near-interface V_O, SiO₂ on Si-strained Si₀.₇₅Ge₀.₂₅(001), 0.9 Å into the Si0.75Ge0.25 from interface 1, total charge 0, reaction: Si-Si + H2O → Si-OH + H-Si | HSE06 hybrid DFT (remark: one path at one site in one model; the bonds that change differ from those named; not checked against measurements) | relative energy of the transition state (zero: separated neutral site and H₂O gas molecule) 0.44 eV | EFS − E(site⁰) − E(H₂O, gas) -0.98 eV